compound	symmetry	theory	result
CdSeO$_{4}$	Pmn2$_{1}$	DFT (r2SCAN)	rms displacement of O along the a axis at 298 K 0.128 angstrom; rms displacement u$_{rms}$ of O along [010] at T = 298 K 0.122 angstrom; square root of the c-axis mean-square displacement (MSD) of O at 298 K 0.118 angstrom
Ag$_{2}$Ga$_{2}$Te$_{3}$Se	C2	r2SCAN+rVV10	rms displacement of Ag along the a axis at 298 K 0.176 angstrom; rms displacement u$_{rms}$ of Ag along [010] at T = 298 K 0.170 angstrom; square root of the c-axis mean-square displacement (MSD) of Ag at 298 K 0.179 angstrom; rms displacement of Ga along the a axis at 298 K 0.117 angstrom; rms displacement u$_{rms}$ of Ga along [010] at T = 298 K 0.123 angstrom; square root of the c-axis mean-square displacement (MSD) of Ga at 298 K 0.123 angstrom
Ba2BiInSe5	Cmc21	r2SCAN+rVV10	rms displacement of In along the a axis at 298 K 0.102 angstrom; rms displacement u$_{rms}$ of In along [010] at T = 298 K 0.120 angstrom; square root of the c-axis mean-square displacement (MSD) of In at 298 K 0.113 angstrom; rms displacement of Se along the a axis at 298 K 0.104 angstrom; rms displacement u$_{rms}$ of Se along [010] at T = 298 K 0.114 angstrom; square root of the c-axis mean-square displacement (MSD) of Se at 298 K 0.111 angstrom
Cu$_{2}$CdGeTe$_{2}$S$_{2}$	C2	DFT (r2SCAN)	rms displacement of S along the a axis at 298 K 0.099 angstrom; rms displacement u$_{rms}$ of S along [010] at T = 298 K 0.102 angstrom; square root of the c-axis mean-square displacement (MSD) of S at 298 K 0.103 angstrom
AgAlGeS$_{4}$	I$\bar{4}$	DFT (r2SCAN)	square root of the c-axis mean-square displacement (MSD) of S at 298 K 0.120 angstrom; rms thermal displacement of S atoms normal to the c axis at 298 K 0.107 angstrom
CrSe2	R3m	r2SCAN+rVV10	square root of the c-axis mean-square displacement (MSD) of Cr at 298 K 0.096 angstrom; rms thermal displacement of Cr atoms normal to the c axis at 298 K 0.078 angstrom; square root of the c-axis mean-square displacement (MSD) of Se at 298 K 0.094 angstrom; rms thermal displacement of Se atoms normal to the c axis at 298 K 0.087 angstrom
CaSn5Te6	C2/m	r2SCAN+rVV10	rms displacement of Te along the a axis at 298 K 0.117 angstrom; rms displacement u$_{rms}$ of Te along [010] at T = 298 K 0.114 angstrom; square root of the c-axis mean-square displacement (MSD) of Te at 298 K 0.119 angstrom
Sr2GeO4	Ama2	DFT (r2SCAN)	rms displacement of O along the a axis at 298 K 0.108 angstrom; rms displacement u$_{rms}$ of O along [010] at T = 298 K 0.127 angstrom; square root of the c-axis mean-square displacement (MSD) of O at 298 K 0.103 angstrom
BeZnGe$_{2}$As$_{4}$	I$\bar{4}$	DFT (r2SCAN)	square root of the c-axis mean-square displacement (MSD) of As at 298 K 0.081 angstrom; rms thermal displacement of As atoms normal to the c axis at 298 K 0.082 angstrom
Ca2BiZnO5	Cmc21	DFT (r2SCAN)	rms displacement of Ca along the a axis at 298 K 0.082 angstrom; rms displacement u$_{rms}$ of Ca along [010] at T = 298 K 0.086 angstrom; square root of the c-axis mean-square displacement (MSD) of Ca at 298 K 0.096 angstrom; rms displacement of Bi along the a axis at 298 K 0.070 angstrom; rms displacement u$_{rms}$ of Bi along [010] at T = 298 K 0.079 angstrom; square root of the c-axis mean-square displacement (MSD) of Bi at 298 K 0.076 angstrom
AgHg$_{2}$BS$_{4}$	Pmn2$_{1}$	DFT (r2SCAN)	rms displacement of Ag along the a axis at 298 K 0.185 angstrom; rms displacement u$_{rms}$ of Ag along [010] at T = 298 K 0.208 angstrom; square root of the c-axis mean-square displacement (MSD) of Ag at 298 K 0.153 angstrom; rms displacement of Hg along the a axis at 298 K 0.178 angstrom; rms displacement u$_{rms}$ of Hg along [010] at T = 298 K 0.185 angstrom; square root of the c-axis mean-square displacement (MSD) of Hg at 298 K 0.160 angstrom
AuSbO4	Cc	DFT (r2SCAN)	rms displacement of O along the a axis at 298 K 0.071 angstrom; rms displacement u$_{rms}$ of O along [010] at T = 298 K 0.097 angstrom; square root of the c-axis mean-square displacement (MSD) of O at 298 K 0.085 angstrom
LiCrP$_{2}$O$_{7}$	P2$_{1}$	r2SCAN+U	rms displacement of P along the a axis at 298 K 0.064 angstrom; rms displacement u$_{rms}$ of P along [010] at T = 298 K 0.067 angstrom; square root of the c-axis mean-square displacement (MSD) of P at 298 K 0.065 angstrom; rms displacement of O along the a axis at 298 K 0.090 angstrom; rms displacement u$_{rms}$ of O along [010] at T = 298 K 0.085 angstrom; square root of the c-axis mean-square displacement (MSD) of O at 298 K 0.093 angstrom
AgGe$_{2}$As$_{3}$	Cc	DFT (r2SCAN)	rms displacement of As along the a axis at 298 K 0.101 angstrom; rms displacement u$_{rms}$ of As along [010] at T = 298 K 0.101 angstrom; square root of the c-axis mean-square displacement (MSD) of As at 298 K 0.106 angstrom
Cs$_{2}$Mo$_{3}$O$_{9}$(SeO$_{3}$)	P6$_{3}$	DFT (r2SCAN)	square root of the c-axis mean-square displacement (MSD) of O at 298 K 0.123 angstrom; rms thermal displacement of O atoms normal to the c axis at 298 K 0.111 angstrom
Mg$_{4}$MnTe$_{4}$S	I$\bar{4}$	r2SCAN+rVV10	square root of the c-axis mean-square displacement (MSD) of S at 298 K 0.119 angstrom; rms thermal displacement of S atoms normal to the c axis at 298 K 0.117 angstrom